DFT results

amorphous oxide with a metal composition of In:Ga:Zn = 4:2:3, O atom (neighbours Zn at 1.91 Å (which has 4 O), In at 2.11 Å (5 O), In at 2.14 Å (6 O), Zn at 2.26 Å (5 O)), defect-free quenched configuration #5, spectral broadening 1 eV, measured ZnO peak used as the energy calibration standard; r2SCAN with half a core hole (remark: such values missed their lab check; a learned potential made the glass); photon energy at which the O K-edge absorption cross section first reaches 0.25 Mb 531.36 eV; centre of gravity of the oxygen K-edge X-ray absorption spectrum over 528–548 eV 538.76 eV; X-ray absorption peak energy Ep (O K edge, 1st of 2 peaks) 534.5 eV; hν at the 2nd of 2 O K-edge absorption maxima 541.2 eV
reaction AlI3* → AlI2* + I* on Al-terminated θ-CuAl2(001) precovered with 3.8 (Cp) per nm², slab area 1.83 × 10⁻¹⁴ cm² per cell; harmonic transition-state theory on r2SCAN+rVV10//rev-vdW-DF2 (remark: the same calculation in rev-vdW-DF2 missed its lab check on clean surfaces' barriers; the surface itself rearranges; the search may have missed a lower arrangement of the layer; no saddle, and the path may rise further; may be too fast, as any rise to the separated fragments isn't counted); log10 of the rate constant of the forward reaction in s⁻¹ at 200 °C -8.7; log10 of the rate constant of the forward reaction in s⁻¹ at 300 °C -5.1; log10 of the rate constant of the forward reaction in s⁻¹ at 400 °C -2.5
amorphous oxide with a metal composition of In:Ga:Zn = 3:2:1, O atom (bonded to 2 In and 1 Ga at 1.81 to 2.14 Å), pristine structure from quench run 7; HSE06 on r2SCAN geometries (remark: such values missed their lab check; a learned potential made the glass); nuclear quadrupole coupling constant C_Q of ¹⁷O 5.47 MHz
Zn₂SnO₄ (P₄₁₂₂) with 25% of the Sn sites occupied by Ti (3.1×10²¹ cm⁻³), neutral dopants on a regular lattice, r2SCAN cell of the dopant-free crystal, SOC off; TASK on r2SCAN geometries (remark: the same calculation in HSE06 missed its lab check); calculated Δ(EC − EV) on doping for the host-like band edges 0.340 eV
HfZrO₄ (HZO) (Pc), complex formed by an Al substitutional on Hf and a La substitutional on Zr (Al_Hf–La_Zr), polar orthorhombic, layer-by-layer Hf/Zr ordering on (001), defect charge -2; r2SCAN; net atomic charge from Bader analysis for one O atom 4.2 Å from the center of the defect -1.35 e; net atomic charge from Bader analysis for one O atom 4.3 Å from the center of the defect -1.33 e; net atomic charge from Bader analysis for one Zr atom 4.5 Å from the center of the defect 2.66 e
free-standing wurtzite (P6_3mc) AlN(0001) slab with 7 cation layers, 2 × 2, OH⁻ and H⁺ adsorbed on the positive and negative faces respectively, 3 of each per cell, 1 La for Al per 33 Å² cell in the outermost cation layer on the negative side; r2SCAN on r2SCAN+rVV10 geometries (remark: not checked against measurements; includes a lasting rearrangement of the host; sensitive to the arrangement of H); doping-induced change in the vacuum level difference (positive polar surface minus negative polar surface) 1.93 eV
O vacancy occupied by a single H atom in amorphous In-Ga-Sn-O (In:Ga:Sn = 1:1:1), site average; HISS (remark: a learned potential made the glass; not checked against measurements; in r2SCAN it would probably ionise first at some sites); lowest saddle-point energy relative to the metal-bound H state for a single hop to a hydroxyl, q = +1 1.48 eV
clean (100) facet of the cubic polymorph of TaN (distorted structure), surface Ta atom (bonded to 5 N, and to C of the adsorbate; 0.5 Å below the adsorbate-free surface's top heavy atom) beside reacted CH3F (split into CH3 (on Ta) and F (on Ta)), coverage 0.65 × 10¹⁴ cm⁻²; PBEsol ΔSCF on r2SCAN+rVV10 geometries (remark: its lab check passed, but had no case like this; the thin slab distorts; the surface is metastable, as it has a lower form; the slab is probably too thin, so it may be 0.4 eV off; its calibration, in a metal, may not carry over; other products may be lower); Ta 4f7/2 binding energy (referenced to the Fermi level, calibrated to one measured line) 23.56 eV
reaction SiH2I2* → SiH2I* + I* on Si-terminated MnP-type RhSi(011) (axes b < a < c) precovered with 4.4 CH2CHCH2 per nm², slab area 1.58 × 10⁻¹⁴ cm² per cell; harmonic transition-state theory on r2SCAN+rVV10//rev-vdW-DF2 (remark: the same calculation in rev-vdW-DF2 missed its lab check on clean surfaces' barriers; the layer rearranges into a higher form than its reference, and a lower one may exist; a lower path may have been missed; the saddle is mainly another motion than the bond's breaking); log10 of the rate constant of the forward reaction in s⁻¹ at 200 °C -7.3; log10 of the rate constant of the forward reaction in s⁻¹ at 300 °C -3.9; log10 of the rate constant of the forward reaction in s⁻¹ at 400 °C -1.5; log10 of the backward rate constant in site⁻¹ s⁻¹ at 300 °C and unit coverages -7.9; log10 of the reactive sticking probability at 300 °C, assuming no blocking by the layer -16.6
a-HfO₂ (6.7 F/nm²), O atom (in CHO2; bonded to C, and to Hf of the surface; one of 2 alike) of reacted HCOOH (split into CHO2 (on Hf) and H (on O)), coverage 0.84 × 10¹⁴ cm⁻²; PBEsol ΔSCF on r2SCAN+rVV10 geometries (remark: its lab check passed, but had no case like this; one small patch, and a learned potential made the glass; the surface is metastable, as it has a lower form; other products may be lower); O 1s BE (vs. E_vac of the adsorbate-free surface, one-point calibration to experiment) 537.50 eV; O 1s relative binding energy (substrate line set to zero) 1.72 eV
reactant complex of the gas-phase abstraction Ir(EtCp)(CO)2 + Cl → Ir(cyclo[C(CH2CH2)CHCHCHCH])(CO)2 + HCl, doublet spin state; ωB97X-D3(BJ); entropy relative to the separated reactants at 298 K and 1 bar -120.1 J/(mol K); r_Ir–Cl (extra reactant–reactant bond) 2.67 Å; order of the additional iridium-chlorine bond between the two reacting species from Mayer analysis 0.57; net charge of the first reactant fragment from Hirshfeld population analysis 0.40 e; net spin population on the first reactant fragment 0.68
zinc-blende cadmium telluride, Ru substitutional on Cd (Ru_Cd), total magnetic moment 4 μB for q = 0 and 3 μB for q = -1; DD-r2SCAN; trap level Et − Ev (−1/0) 1.28 eV; trap depth Ec − Et (−1/0) 0.52 eV